First-principles data

formula  space group  case  theory  remark  result
a-HfO$_2$ (6.7 OH/nm²)  -  reaction HfI4 → HfI4* (between the inhibitors) at a full inhibitor layer of (dimethylamino)trimethylsilane (bound by SiMe3(NMe2) + H* → SiC3H9* + C2H7N; 2.5 per nm²), less one molecule per cell,, 10 Pa gas pressure, 1.19 nm² cell  transition-state theory on optB88-vdW//r2SCAN+rVV10  not checked against measurements; a higher saddle may lie on the way; a lower path may exist; from a constrained structure, not a true saddle; one patch of a glass that a learned potential made; the top may be a constrained point on the way into the layer; with estimated vibrations  log10 k$_{fwd}$ (k$_{fwd}$ in s⁻¹, adsorbed reactant) at 250 °C 7.0
diamond cubic Si  Fd$\bar{3}$m  complex formed by a C substitutional and a Bi substitutional, Cs configuration, almost trigonal C3v, q = -1  HSE06 at r2SCAN's lattice  -  average C–Si bond length (3 bonds of the defect C, 64-site supercell, single k-point) 1.892 Å
InGaZnO$_4$ in the amorphous state  -  In atom (bonded to 6 O; 3.02 Å from the defect) at interstitial H (charge +1; as a hydroxyl; nearest metals Ga at 2.5 Å, Zn at 2.5 Å, Zn at 2.7 Å, Ga at 2.8 Å and Ga at 3.0 Å)  r²SCAN  not checked against measurements; a learned potential made the glass; includes a lasting rearrangement of the glass; without the cell's charged background, about 0.2 eV higher per unit of positive charge; with the core hole its sign may differ  initial-state In 1s binding energy relative to the average for indium in the defect-free film -0.16 eV; ΔE$_B$(In 1s, initial state) with respect to the same site in the defect-free cell 0.14 eV
clean (0001) facet of Ru  -  RuO4 adsorbed on a full inhibitor layer of pyridine (bound by pyridine → pyridine*; 2.5 per nm²), less one molecule per cell,, 10 Pa gas pressure, 1.57 nm² cell  transition-state theory on rev-vdW-DF2//r2SCAN+rVV10  not checked against measurements; with estimated vibrations  log10 θ$_{mol}$,eq (fractional, non-reactive) at 250 °C 0.0
Gd-doped polar orthorhombic Hf$_{0.5}$Zr$_{0.5}$O$_2$ (Pca2₁) with Gd on 6.25% of cation sites and charge-compensating vacancies on 1.56% of O sites  -  polar-phase (001) in-plane lattice, ε$_∥$ = +1%, this phase in its lowest-energy epitaxial orientation, single quasirandom Hf$_{15}$Zr$_{15}$Gd$_2$O$_{63}$ supercell  GGA-PBEsol  not checked against measurements  short lattice constant of the pseudocubic cell 5.028 Å; intermediate pseudocubic lattice constant 5.103 Å; length of the longest pseudocubic cell edge 5.312 Å
amorphous oxide with a metal composition of In:Ga:Zn = 4:1:1  -  O atom (bonded to 3 In at 2.00 to 2.19 Å), pristine structure from quench run 3  r2SCAN with semicore states  such values missed their lab check; a learned potential made the glass  oxygen-17 quadrupolar coupling C_Q 4.70 MHz
amorphous Al2O3 with 7.2 OH per nm²  -  BCl3 adsorbed, 1.11 nm² cell  transition-state theory on r2SCAN+rVV10  not checked against measurements; includes a surface proton's move; one patch of a glass that a learned potential made; the slab has a lower form  Arrhenius E$_a$ for molecular desorption at 250 °C 1.71 eV; log10 of the pre-exponential factor for molecular desorption in s⁻¹ at 250 °C 17.2; lg(k$_{des}$/s⁻¹), molecular desorption, T = 150 °C -3.2; lg(k$_{des}$/s⁻¹), molecular desorption, T = 250 °C 0.7; lg(k$_{des}$/s⁻¹), molecular desorption, T = 350 °C 3.3; lg(k$_{des}$/s⁻¹), molecular desorption, T = 450 °C 5.2
a-SiO$_2$ (4.1 OH/nm²)  -  reaction O-[C4H12NSi]* + AlMe2(OiPr) → O-AlMe(OiPr)* + [C4H12NSi]Me (AlMe2(OiPr) = isopropoxodimethylaluminium) at a full inhibitor layer of bis(dimethylamino)dimethylsilane (bound by SiMe2(NMe2)2 + H* → SiC4H12N* + C2H7N; 2.1 per nm²), less one molecule per cell,, surface cell area 1.45 nm²  r2SCAN+rVV10  not checked against measurements; one patch of a glass that a learned potential made; the reference layer relaxed to a lower form; the slab has a lower form  apparent activation energy relative to the separated reactants 0.67 eV; E$_a$ from the adsorbed state 2.28 eV; reaction energy with the products still adsorbed, referenced to the separated reactants -1.28 eV; ΔE$_{rxn}$ (separated reactants → separated products) -0.76 eV
AlNi$_3$  Pm$\bar{3}$m  one Cl atom captured by the Ni monovacancy  PBEsol on rescaled r2SCAN geometries  not checked against measurements; run without spin, though r2SCAN would give the crystal moments; the small cell strains the interstitial, raising its energy  base-10 logarithm of the number of vacancies per host atom needed to bind half of the chlorine atoms at 100 °C -47.0; base-10 logarithm of the number of vacancies per host atom needed to bind half of the chlorine atoms at 400 °C -26.2; base-10 logarithm of the number of vacancies per host atom needed to bind half of the chlorine atoms at 800 °C -16.6
gas-phase dissociative ionization e⁻ + InMe(NH3) → In(NH3) + CH3⁺ + 2 e⁻  -  -  PBE0-D3(BJ)//ωB97X-D3(BJ)  not checked against measurements  0 K thermochemical threshold energy 12.17 eV
the reaction BBr2* → BBr* + Br* on Mo(321)  -  -  RPBE//rev-vdW-DF2  not checked against measurements  reaction energy relative to isolated adsorbed species, without coadsorbate interactions -1.98 eV
non-crystalline Si$_3$N$_4$ with 4.3 surface NH$_2$ and 4.3 surface NH per square nanometer  -  reaction N-H* + Hf(NMe2)4 → N-Hf(NMe2)3* + HNMe2 (Hf(NMe2)4 = tetrakis(dimethylamido)hafnium) at a full inhibitor layer of CF3COOH (bound by CF3COOH + NH2* → C2O2F3* + NH3; 3.4 per nm²), surface cell area 1.16 nm²  optB88-vdW//r2SCAN+rVV10  not checked against measurements; its edge-sharing tetrahedra may be unusually reactive; one patch of a glass that a learned potential made; the slab has a lower form  apparent activation energy relative to the separated reactants 0.38 eV; E$_a$ from the adsorbed state 1.49 eV; change in transition-state energy due to the inhibitor (inhibited − uninhibited, most favorable site on each) 1.32 eV; reaction energy with the products still adsorbed, referenced to the separated reactants 0.30 eV; ΔE$_{rxn}$ (separated reactants → separated products) -0.56 eV